AgAuCu3Al5 (Cm) by DFT (PBE) => average distance d_avg from Au to the 11 nearest atoms 2.746 Å, average distance d_avg from Ag to the 11 nearest atoms 2.743 Å
1T-niobium disulphide, nitrogen incorporated on the sulfur sublattice, 1-in-18 doping, with +1% equibiaxial strain parallel to (0001) by PBE+D3(BJ) => cell length a 3.350 Å, unit-cell parameter c 5.711 Å, average nearest-neighbor distance at the 3-coordinate dopant site 2.016 Å, ΔV/V (per-atom volumes) 0.082 %